formula, space group, case, method, volume [Å³ per atom]
ReAlSi, "I4mm, no. 107", -, r2SCAN, 13
Cd2Pb2SeS3, C2, -, r2SCAN, 24
YScCd, "I4mm, no. 107", -, r2SCAN, 26
Ti5Mo3, "P4/mmm, no. 123", -, r²SCAN+SOC, 16
Cs2RbZn3H9, "R-3m, no. 166", -, vdW-DF2, 16
Na2Be2PAs, P-6m2, -, rSCAN, 18
Li2Tl2SSe3, C2, -, PBEsol, 26
ordered Sc0.5Al0.5N, "R-3m, no. 166", at 5 GPa, vdW-DF-cx, 10
La2SnGe, Pm, -, HSE06, 29
La3Y3Au4Zn2, "I4/mmm, no. 139", -, PBEsol, 24
Ga4TiO8, C2/m, -, SevenNet-0 (machine-learned potential), 12
ordered CdS0.5Te0.5, "I-42d, no. 122", -, Stillinger-Weber (force field), 29
NaLiH6PtO6, "P3, no. 143", -, rVV10, 8
Si4C3Ge, "P-43m, no. 215", -1.5% equibiaxial strain in (001), r2SCAN, 12
Ti2Co3NiAl6, I4mm, at 1.5 GPa, HSE06, 13
Sc2In2AlN5, R3m, at 8 GPa, r2SCAN, 11